{"formula": "amorphous WO3 with 4.1 OH per nm² (a model of tungsten's native oxide), carrying the product of O-H* + Ru(C6H6)(chd) → O-Ru(C6H6)(chd·H)*", "case": "H2 adsorbed, simulation cell cross-section 1.46 nm²", "xc": "optB88-vdW//r2SCAN+rVV10", "remark": "not checked against measurements; one patch of a glass that a learned potential made", "adsorption energy of the intact molecule, negative when bound [eV]": -0.12}
{"formula": "OH-terminated amorphous Al2O3 (7.2 OH nm⁻²)", "case": "bis(acetylacetonato)dioxomolybdenum adsorbed on a full inhibitor layer of acetic acid (bound by AcOH + OH* → C2H3O2* + H2O; 5.4 per nm²), less one molecule per cell,, simulation cell cross-section 1.11 nm²", "xc": "transition-state theory on rev-vdW-DF2//r2SCAN+rVV10", "remark": "not checked against measurements; one patch of a glass that a learned potential made; the reference layer relaxed to a lower form; the slab has a lower form; with estimated vibrations", "Arrhenius activation energy E_a,des for desorption of the intact molecule, T = 250 °C [eV]": 0.76, "log10 of the rate coefficient for molecular desorption in s⁻¹ at 150 °C": 9.4, "log10 of the rate coefficient for molecular desorption in s⁻¹ at 250 °C": 11.2, "log10 of the rate coefficient for molecular desorption in s⁻¹ at 350 °C": 12.4}
{"formula": "bare Cu(100) surface", "case": "tricarbonyl(trimethylenemethane)ruthenium adsorbed on a full inhibitor layer of aniline (bound by aniline → C6H6N* + ½ H2; 3.9 per nm²), less one molecule per cell,, simulation cell cross-section 1.01 nm²", "xc": "optB88-vdW//r2SCAN+rVV10", "remark": "not checked against measurements", "adsorption energy of the intact molecule, negative when bound [eV]": -0.83}
{"formula": "clean (100) surface of TiN", "case": "reaction [C4H10N]* + Mo(CO)6 → [C4H10N]Mo(CO)5* + CO at a full inhibitor layer of butylamine (bound by BuNH2 → C4H10N* + ½ H2; 5.6 per nm²), simulation cell cross-section 1.78 nm²", "xc": "rev-vdW-DF2//r2SCAN+rVV10", "remark": "not checked against measurements; from a constrained structure, not a true saddle", "transition-state energy relative to the separated reactants [eV]": 3.87}
{"formula": "OH-terminated amorphous SiO2 (4.1 OH nm⁻²)", "case": "reaction O-H* + GaMe3 → O-GaMe2* + CH4 (GaMe3 = trimethylgallium) at a full inhibitor layer of (dimethylamino)trimethylsilane (bound by SiMe3(NMe2) + H* → SiC3H9* + C2H7N; 2.8 per nm²), simulation cell cross-section 1.45 nm²", "xc": "r2SCAN+rVV10", "remark": "not checked against measurements; one patch of a glass that a learned potential made; the slab has a lower form", "transition-state energy relative to the separated reactants [eV]": 0.96, "activation barrier from the adsorbed state [eV]": 1.48, "shift of the transition-state energy by the inhibitor, inhibited less uninhibited surface, each at its best site [eV]": 1.38, "ΔE_rxn (separated reactants → adsorbed products) [eV]": -0.69, "reaction energy between isolated reactants and isolated products [eV]": -1.02}
{"formula": "4H-SiC(0001) with 1 ML of OH (one atop each surface Si)", "case": "reaction Mo(PhEt)2 → Mo(PhEt)* + PhEt (Mo(PhEt)2 = bis(ethylbenzene)molybdenum), simulation cell cross-section 0.98 nm²", "xc": "HSE06-D3(BJ)//r2SCAN+rVV10", "remark": "not checked against measurements; its electronic state is in doubt; on the hexagonally stacked one of this polytype's two terraces", "reaction energy between isolated reactants and isolated products [eV]": 1.03}
{"formula": "bare Ru(0001) surface", "case": "reaction RuO4 → RuO4* (between the inhibitors) at a full inhibitor layer of butanoic acid (bound by nPrCOOH → C4H7O2* + ½ H2; 6.3 per nm²), less one molecule per cell,, simulation cell cross-section 1.57 nm²", "xc": "r2SCAN+rVV10", "remark": "not checked against measurements; the inhibitors move aside, over an unknown barrier; the top may be a constrained point on the way into the layer", "transition-state energy relative to the separated reactants [eV]": -0.47}
{"formula": "bare W(110) surface", "case": "reaction [C5H14NSi]* + AlEt3 → Et* + [C5H14NSi]AlEt2* (AlEt3 = triethylaluminium) at a full inhibitor layer of (dimethylamino)trimethylsilane (bound by SiMe3(NMe2) → SiC5H14N* + ½ H2; 2.0 per nm²), in-plane cell area 1.48 nm², pressure of the gas 10 Pa", "xc": "transition-state theory on r2SCAN+rVV10", "remark": "not checked against measurements; the product can fall back, so it assumes a further step that takes 1 s; with estimated vibrations", "log₁₀ of the net reaction rate per surface site (s⁻¹) at 150 °C, side reactions ignored": -19.0}
{"formula": "OH-terminated amorphous HfO2 (6.7 OH nm⁻²)", "case": "reaction O-H* + InMe3 → O-InMe2* + CH4 (InMe3 = trimethylindium) at a full inhibitor layer of (dimethylamino)trimethylsilane (bound by SiMe3(NMe2) + H* → SiC3H9* + C2H7N; 2.5 per nm²), in-plane cell area 1.19 nm², pressure of the gas 10 Pa", "xc": "transition-state theory on rev-vdW-DF2//r2SCAN+rVV10", "remark": "not checked against measurements; one patch of a glass that a learned potential made; with estimated vibrations", "log₁₀ of the net reaction rate per surface site (s⁻¹) at 150 °C, side reactions ignored": -5.2, "log₁₀ of the net reaction rate per surface site (s⁻¹) at 250 °C, side reactions ignored": -4.9, "log₁₀ of the net reaction rate per surface site (s⁻¹) at 350 °C, side reactions ignored": -4.7}
{"formula": "bare cubic TaN(100), distorted", "case": "reaction [C6H5N]H* + Hf(NMe2)4 → [C6H5N]Hf(NMe2)3* + HNMe2 (Hf(NMe2)4 = tetrakis(dimethylamido)hafnium) at a full inhibitor layer of aniline (bound by aniline → C6H6N* + ½ H2; 3.9 per nm²), 1.54 nm² cell, gas at 10 Pa", "xc": "transition-state theory on rev-vdW-DF2//r2SCAN+rVV10", "remark": "not checked against measurements; from a constrained structure, not a true saddle; its electronic state is in doubt; the ideal slab's distortion is peculiar to this cell; with estimated vibrations", "log10 of the surface reaction rate constant relative to the adsorbed state, k in s⁻¹, T = 250 °C": -36.9}
{"formula": "amorphous Si3N4 with 4.3 F and 4.3 NH per nm²", "case": "reaction N-H* + Hf(MeCp)2Me(OMe) → N-Hf(MeCp)2Me* + MeOH (Hf(MeCp)2Me(OMe) = methoxo(methyl)bis(methylcyclopentadienyl)hafnium), 1.16 nm² cell", "xc": "r2SCAN+rVV10", "remark": "this method missed its lab check on barriers; its edge-sharing tetrahedra may be unusually reactive; one patch of a glass that a learned potential made; the slab has a lower form", "activation barrier from the adsorbed state [eV]": 1.22, "transition-state energy relative to the separated reactants [eV]": 0.19}
{"formula": "bare Pt(111) surface", "case": "H2O adsorbed on a full inhibitor layer of butanethiol (bound by BuSH → C4H9S* + ½ H2; 5.4 per nm²), in-plane cell area 1.67 nm², pressure of the gas 10 Pa", "xc": "transition-state theory on optB88-vdW//r2SCAN+rVV10", "remark": "r2SCAN+rVV10 missed its lab check on layers' densities and losses; the reference surface relaxed to a lower form", "log10 of the equilibrium site occupancy (fraction of sites) by the intact molecule at 250 °C, neglecting reactions": -9.8}
{"formula": "wurtzite CoO(0001) with 5.7 bridging OH per nm² (a model of cobalt's native oxide)", "case": "reaction O-H* + Ru(tmm)(CO)3 → O-Ru(CO)3(tmm·H)* (Ru(tmm)(CO)3 = tricarbonyl(trimethylenemethane)ruthenium) at a full inhibitor layer of butylphosphonic acid (bound by BuPO3H2 → PC4H10O3* + H*; 2.8 per nm²), 1.40 nm² cell, gas at 10 Pa", "xc": "transition-state theory on HSE06-D3(BJ)//r2SCAN+rVV10", "remark": "not checked against measurements; a higher saddle may lie on the way; a product has no bond to the surface, and might desorb; a surface atom is drawn up, over an unknown barrier; an unconfirmed saddle; other bonds change too; the true top may be higher; with estimated vibrations", "log10 of the reverse rate constant in s⁻¹ at 250 °C": 6.3}
{"formula": "clean (001) surface of C54-TiSi2", "case": "reaction C4H9S* + H2 → BuSH + H* at a full inhibitor layer of butanethiol (bound by BuSH → C4H9S* + H*; 5.1 per nm²), simulation cell cross-section 1.57 nm²", "xc": "RPBE//r2SCAN+rVV10", "remark": "r2SCAN+rVV10 missed its lab check on layers' densities and losses; the slab has a lower form", "ΔE_rxn (separated reactants → adsorbed products) [eV]": 0.58, "reaction energy between isolated reactants and isolated products [eV]": 0.25, "desorption energy E_des of the gas-phase product [eV]": -0.33}
{"formula": "amorphous-like RuO2 layer on Ru(0001) with 3.8 surface OH per nm² (modelling Ru's native oxide)", "case": "reaction C3H9Si* + H2O → C3H10OSi + H* at a full inhibitor layer of (dimethylamino)trimethylsilane (bound by SiMe3(NMe2) + H* → SiC3H9* + C2H7N; 2.5 per nm²), simulation cell cross-section 1.57 nm²", "xc": "r2SCAN+rVV10", "remark": "one patch of a glass that a learned potential made", "d_TS(Si–O) of the bond formed in the reaction [Å]": 1.94, "d_TS(H–O) of the bond formed in the reaction [Å]": 1.09, "d_TS(O–H) of the bond cleaved in the reaction [Å]": 1.36, "d_TS(Si–O) of the bond cleaved in the reaction [Å]": 1.87, "lower bound on the saddle-point imaginary frequency [cm-1]": 492}
{"formula": "(0001) facet of wurtzite-type ZnO bearing 5.6 bridging hydroxyl (OH) groups per square nanometer", "case": "reaction O-H* + Ru(dmbd)(CO)3 → O-Ru(CO)3(dmbd·H)* (Ru(dmbd)(CO)3 = tricarbonyl(2,3-dimethylbutadiene)ruthenium), simulation cell cross-section 1.08 nm²", "xc": "HSE06-D3(BJ)//r2SCAN+rVV10", "remark": "r2SCAN+rVV10 missed its lab check on barriers; a lower path may exist; the polar slab has an unscreened field", "transition-state energy relative to the separated reactants [eV]": 0.89}
{"formula": "OH-terminated a-MoO3 (4.1 OH/nm²) as a model for molybdenum native oxide", "case": "reaction O-H* + MoO2Cl2 → O-MoO2Cl* + HCl at a full inhibitor layer of bis(dimethylamino)dimethylsilane (bound by SiMe2(NMe2)2 + H* → SiC4H12N* + C2H7N; 2.0 per nm²), in-plane cell area 1.46 nm², pressure of the gas 10 Pa", "xc": "transition-state theory on r2SCAN+rVV10", "remark": "not checked against measurements; from a constrained structure, not a true saddle; one patch of a glass that a learned potential made; with estimated vibrations", "activation energy for reaction out of the adsorbed state from the Arrhenius equation at 400 °C [eV]": 0.69, "base-10 logarithm of the Arrhenius A factor for reaction from the adsorbed precursor state in s⁻¹ at 400 °C": 13.2, "log10 of the surface reaction rate constant relative to the adsorbed state, k in s⁻¹, T = 400 °C": 8.1, "log10 of the reverse rate constant in s⁻¹ at 400 °C": 10.9, "log10 of the reaction probability at 400 °C": -4.5}
{"formula": "Si0.5Ge0.5(100)-(2×1):Cl (1 Cl per dimer atom)", "case": "reaction GeCl4 → GeCl3* + Cl* (opening one of the surface's Si-Ge bonds), simulation cell cross-section 1.22 nm²", "xc": "optB88-vdW//r2SCAN+rVV10", "remark": "r2SCAN+rVV10 missed its lab check on barriers; a lower path may exist; one random arrangement of the alloy", "activation barrier from the adsorbed state [eV]": 2.51, "transition-state energy relative to the separated reactants [eV]": 2.10}
{"formula": "Si(110), with one H on each top Si atom", "case": "(cyclopentadienyl)tris(dimethylamido)hafnium adsorbed, 1.25 nm² cell", "xc": "r2SCAN+rVV10", "remark": "not checked against measurements", "adsorption energy of the intact molecule, negative when bound [eV]": -0.60}
{"formula": "(0001) facet of hexagonal La2O3 bearing 10.0 hydroxyl (OH) groups per square nanometer", "case": "bis(ethylcyclopentadienyl)ruthenium adsorbed on a full inhibitor layer of butanethiol (bound by BuSH + OH* → C4H9S* + H2O; 5.8 per nm²), simulation cell cross-section 1.20 nm²", "xc": "r2SCAN+rVV10", "remark": "crowded by its periodic images; the slab has a lower form; the surface has many forms, and lower ones may exist", "shortest H(molecule)–H(inhibitor) distance [Å]": 2.26, "height of the precursor Ru atom above the topmost heavy atom of the undisturbed layer [Å]": 3.2, "net Bader charge of the adsorbed molecule [e]": 0.01}
{"formula": "AlN(0001), with NH2 on three in four of the top Al atoms and NH3 on the rest, carrying the product of Mo(PhEt)2 → Mo(PhEt)* + PhEt", "case": "reaction Mo(PhEt)* + H2 → Mo(H2)* + PhEt (with the co-reactant's H-H bond parted), simulation cell cross-section 1.00 nm²", "xc": "optB88-vdW//r2SCAN+rVV10", "remark": "not checked against measurements; a lower path may exist; from a constrained structure, not a true saddle; its electronic state is in doubt; the polar slab has an unscreened field; the precursor's own reaction is doubtful", "activation barrier from the adsorbed state [eV]": 1.18, "transition-state energy relative to the separated reactants [eV]": 1.07}
{"formula": "bare Mo(110) surface", "case": "reaction MoO2Cl2 → MoO2Cl2* (between the inhibitors) at a full inhibitor layer of octylphosphonic acid (bound by OctPO3H2 → PC8H18O3* + ½ H2; 5.9 per nm²), less one molecule per cell,, simulation cell cross-section 1.54 nm²", "xc": "r2SCAN+rVV10", "remark": "not checked against measurements; the reference layer relaxed to a lower form; the top may be a constrained point on the way into the layer", "transition-state energy relative to the separated reactants [eV]": 0.15, "activation barrier from the adsorbed state [eV]": 1.02}